Computed values

tetragonal RbTmTe<sub>4</sub> (P4/nbm, #125)
functional: HSE06
remark: 4f levels left out
calculated band gap: 0.61 eV

triclinic C<sub>10</sub>H<sub>8</sub>Cl<sub>2</sub>N<sub>2</sub>OSV (P-1, #2)
functional: r2SCAN+rVV10
electron mass (along [1−10]): 3.7 m_e
electron mass (at 5° from c): 20 m_e

monoclinic C<sub>14</sub>H<sub>20</sub>N<sub>2</sub>O<sub>3</sub> (C2, #5)
functional: r2SCAN+rVV10
mean electron effective mass: 7.50 electron masses

monoclinic SmYNCl<sub>3</sub> (C2/m, #12)
functional: r2SCAN shifted to the HSE06 gap
refractive index at long wavelengths: 1.97
electronic permittivity: 3.87
refractive index at 589 nm: 2.02
birefringence at long wavelengths: 0.063
birefringence at 589 nm: 0.073
Abbe number: 26

orthorhombic HoZn<sub>3</sub> (Pnma, #62)
functional: r²SCAN
states at the Fermi level: 0.41 per eV per atom

monoclinic SrTeO<sub>4</sub> (C2/c, #15)
functional: r²SCAN
electron density of states mass: 0.47 m_e
effective density of conduction states at 300 K: 8.2e+18 per cm³
distance to the next conduction band: 1.37 eV
hole mass: 3.3 m_e
hole density of states mass: 8.8 m_e
effective density of valence states at 300 K: 6.5e+20 per cm³

tetragonal SmCuSb<sub>2</sub> (P4/nmm, #129)
functional: r²SCAN
interband ε2 (3 eV): 18
interband ε2 (5 eV): 8.6

Ca2MnNpO6 (R-3)
functional: r2SCAN+U
electron density of states mass: 1.7 m_e
effective density of conduction states at 300 K: 5.7e+19 per cm³
distance to the next conduction band of its spin: 0.16 eV
distance to the conduction bottom of the other spin: 0.33 eV
hole mass: 2.4 m_e
hole density of states mass: 3.4 m_e

trigonal Sr<sub>3</sub>Mn<sub>2</sub>RhO<sub>9</sub> (P-3m1, #164)
functional: r2SCAN+U
unscreened plasma energy of free electrons: 3.17 eV
least unscreened plasma energy over polarisations: 2.78 eV
sunlight absorbed by an opaque piece: 68 %
daylight through a 10 nm film: 63 %
mean interband ε2 from 800 to 2500 nm: 3.9

tetragonal Sr<sub>2</sub>CuO<sub>2</sub>Se (P4/mmm, #123)
functional: r²SCAN
distance to the next valence band of its spin: 0.00 eV

Fr2CrI6 (Fm-3m)
functional: r2SCAN+U+rVV10
volume: 41.3 Å³ per atom

rhombohedral NaAg<sub>2</sub>AsCl<sub>6</sub> (R3, #146)
functional: r2SCAN+rVV10 shifted to the HSE06 gap
refractive index at 589 nm (across c): 2.13
refractive index at 589 nm (along c): 2.07

ScCrAsO6 (P42nm)
functional: r2SCAN+U
net magnetic moment: 0.22 μB per atom

trigonal Rb<sub>2</sub>PtC<sub>2</sub> (P-3m1, #164)
functional: r2SCAN+SOC
valence spin splitting: 0.00 meV
valence spin splitting coefficient α: 0.00 eV Å
conduction spin splitting: 0.00 meV
conduction spin splitting coefficient α: 0.00 eV Å

triclinic Ag<sub>2</sub>B<sub>4</sub>O<sub>7</sub> (P-1, #2)
functional: r2SCAN shifted to the HSE06 gap
refractive index at 589 nm (nearly perpendicular to the ac plane): 1.75
refractive index at 589 nm (at 28° from a): 1.77
refractive index at 589 nm (at 12° from c): 1.78

La5Mg4Ag4 (I4/m)
functional: r²SCAN
states at the Fermi level: 1.01 per eV per atom

hexagonal Zr<sub>4</sub>AlC<sub>2</sub>Se (P-6m2, #187)
functional: r²SCAN
elastic constant (C11): 285 GPa
elastic constant (C12): 70.1 GPa
elastic constant (C13): 76.5 GPa
elastic constant (C33): 263 GPa
elastic constant (C44): 111 GPa

orthorhombic SrLaCuTe<sub>3</sub> (Pnma, #62)
functional: r2SCAN+rVV10
formation energy: -1.46 eV per atom

tetragonal ScIrPtIn (I-4m2, #119)
functional: r²SCAN
elastic constant (C11): 256 GPa
elastic constant (C12): 128 GPa
elastic constant (C13): 142 GPa
elastic constant (C33): 268 GPa
elastic constant (C44): 96.7 GPa
elastic constant (C66): 115 GPa

orthorhombic RbTlSbF<sub>5</sub> (Cmcm, #63)
functional: r²SCAN
formation energy: -2.53 eV per atom

tetragonal Ru<sub>2</sub>AlB<sub>2</sub> (I4/mmm, #139)
functional: r²SCAN
states at the Fermi level per eV per atom of its element (Ru 4d): 0.53
states at the Fermi level per eV per atom of its element (Al 3p): 0.11
states at the Fermi level per eV per atom of its element (B 2p): 0.058

tetragonal V<sub>2</sub>CrPtN (P4/mmm, #123)
functional: r²SCAN
interband ε2 (3 eV): 18
interband ε2 (5 eV): 9.7

Sr2Pt4ZnAl3 (P-4m2)
functional: r²SCAN
nearest neighbours (Pt–Al): 2.52 Å
nearest neighbours (Pt–Zn): 2.57 Å
nearest neighbours (Sr–Pt): 3.34 Å

monoclinic Ca<sub>2</sub>PdBi<sub>2</sub> (C2/m, #12)
functional: HSE06
calculated band gap: 0.00 eV